CoPdSi4 (cobalt palladium silicide) [R-3m, rhombohedral]
functional: PBEsol
energy of formation: -0.44 eV/atom